Simulation summary

| crystal | symmetry | system | theory | remark | result |
|---|---|---|---|---|---|
| monoclinic zirconium oxide | - | Al_Zr-N_O, charge -1, spin 1/2, on the O site with 3 Zr at a mean 2.09 Å, about C1 symmetry, nucleus: Zr with 6 O at 2.05 to 2.31 Å and 1 N at 2.22 Å, 2.22 Å from the atom with the most spin | HSE | this charge is never the stable one | quadrupole coupling eQVzz/h of ⁹¹Zr -24.8 MHz; field-gradient asymmetry η 0.85; net spin on the atom (in its Voronoi cell) -0.007 electrons; net s spin on the atom (in its PAW sphere) -0.003 electrons; net d spin on the atom (in its PAW sphere) -0.008 electrons; net f spin on the atom (in its PAW sphere) 0.001 electrons |
| dinickel silicide | Pnma | one Br atom captured by the Si monovacancy, Br next to 10 Ni | r²SCAN | not checked against measurements; the whole cell distorts with the interstitial, so it may depend much on the cell's size; the small cell strains the interstitial, raising its energy | binding energy of interstitial Br to the vacancy (positive if they attract, without zero-point energy) 5.14 eV; binding energy of interstitial Br to the vacancy (positive if they attract, with zero-point energy) 5.14 eV |
| amorphous Ga-Zn oxide (Ga:Zn = 1:2) | - | O atom (bonded to 3 Ga; 2.32 Å from the defect) at an O vacancy holding two H (charge 0; as two H on metals; the missing O was bonded to 2 Ga and 1 Zn; nearest metals Zn at 1.7 Å, Ga at 2.3 Å, Ga at 2.3 Å, Zn at 3.4 Å and Ga at 3.4 Å) | r²SCAN | such values missed their lab check; a learned potential made the glass | quadrupole coupling C_Q of ¹⁷O 5.18 MHz; field-gradient asymmetry η 0.26 |
| splitting of surface-bound SiCl₄ into surface-bound SiCl₃ and one chlorine adatom on the Si termination of C54-TiSi₂(111) precovered with CH₃ at an areal density of 8.8 nm⁻² | - | 1.36 nm² cell | harmonic transition-state theory on optB88-vdW//rev-vdW-DF2 | the same calculation in rev-vdW-DF2 missed its lab check on clean surfaces' barriers; the surface itself rearranges; may include a further rebuilding of the surface; the barrier may be too low, as DFT didn't follow the whole path; may be too fast, as any rise to the separated fragments isn't counted | log10 of the forward rate constant in s⁻¹ (200 °C) -4.3; log10 of the forward rate constant in s⁻¹ (300 °C) -1.3; log10 of the forward rate constant in s⁻¹ (400 °C) 0.8; log10 of the reaction probability per collision from the gas (300 °C, if the layer doesn't block it) -13.2 |
| Si(NH₂)₃-NH₂ + H₃PO₄ reaction in water (Si–N bond breaking, silicon nitride cluster model) | - | 4 further explicit waters, etchant at 1 mol/L, associative path | PBE0-D3(BJ)/SMD//B3LYP-D4 | this method missed its lab check | Gibbs energy of the reactant complex relative to the separated reactants (25 °C) -22.4 kJ/mol; Gibbs energy of the first transition state relative to the separated reactants (Si-O forms, 25 °C) 1.9 kJ/mol; Gibbs energy of the first intermediate relative to the separated reactants (adduct, 25 °C) -33.0 kJ/mol; Gibbs energy of the second transition state relative to the separated reactants (3 H transfers, 25 °C) -34.2 kJ/mol; Gibbs energy of the second intermediate relative to the separated reactants (adduct, 25 °C) -84.8 kJ/mol; Gibbs energy of the third intermediate relative to the separated reactants (adduct, 25 °C) -76.9 kJ/mol |
| S₃SeZn₄ | P4̄3m | P_S, an ordered alloy | DD-RSH-CAM | this method missed its lab check on levels | emission width at 300 K (electron capture at charge 0) 0.41 eV |
| 4H-silicon carbide | - | N_C-O_C, on the hexagonal site of C and the quasi-cubic site of C, net spin 0 μB at charge +1 and 1 μB at charge 0, in a metastable form at charge +1 | DD-r2SCAN + one-dimensional multiphonon theory with HSE06 coupling | one charge is never the lowest (negative U); the carrier changes its orbital on the way; from an extrapolated curve; other routes probably dominate; such values missed their lab check badly, and real capture can be far faster | direct multiphonon capture cross-section at 300 K (electron capture at charge +1) 4.6e-14 cm² |
| aluminum nitride | - | Ga_Al-S_N, charge 0, spin 1/2, about Cs symmetry, nucleus: N with 3 Al at 1.85 to 1.89 Å and 1 Ga at 1.96 Å, 1.96 Å from the atom with the most spin, mean of 2 alike | r2SCAN on HSE06 geometries | in a test radical the isotropic part was over 25% off the all-electron value | isotropic ¹⁴N hyperfine coupling a 51.3 MHz; axial ¹⁴N hyperfine coupling b (A∥ = a + 2b) 4.10 MHz |
| indium gallium oxide (amorphous, 2 In per 1 Ga) | - | Ga atom (bonded to 4 O and 1 H; to 5 O without the defect; 1.79 Å from the defect) at an O vacancy holding one H (charge +1; as H on metal; the missing O was bonded to 1 In and 2 Ga; nearest metals Ga at 1.8 Å, Ga at 2.0 Å, In at 2.6 Å, In at 3.3 Å and In at 3.3 Å) | r²SCAN | such values missed their lab check; a learned potential made the glass | quadrupole coupling C_Q of ⁷¹Ga 25.9 MHz; field-gradient asymmetry η 0.53 |
| SrTiO₃-based perovskite alloy with 4 Nd on the Sr sublattice and 4 Al on the Ti sublattice per 8 formula units | - | one quasi-random cell, stress-free | HSE06 on r2SCAN+rVV10 geometries | not checked against measurements; the frozen 4f shell biases this method | energy relative to 0.5 perovskite SrTiO3 + 0.5 perovskite NdAlO3 106.9 meV per formula unit |
| CH₂N(CH₂)CH₂CH₂N* on Al-terminated Ni₂Al₃(101̄1) | - | - | optB88-vdW//rev-vdW-DF2 | the same calculation in rev-vdW-DF2 missed its lab check | formation energy (against CH4(g), NH3(g) and H2(g)) 1.65 eV |
| monoclinic hafnium dioxide | P2₁/c | C_O-Ta_Hf, charge -2, spin 1/2, on the O site with 4 Hf at a mean 2.20 Å, about C1 symmetry, nucleus: Hf with 6 O at 2.06 to 2.27 Å and 1 C at 2.19 Å, 3.42 Å from the atom with the most spin | HSE | hardly checked against measurements for such a metal; the isotropic part lacks core polarization | principal ¹⁷⁷Hf hyperfine value (smallest in size) 10.2 MHz; principal ¹⁷⁷Hf hyperfine value (middle in size) 12.5 MHz; principal ¹⁷⁷Hf hyperfine value (largest in size) 13.5 MHz |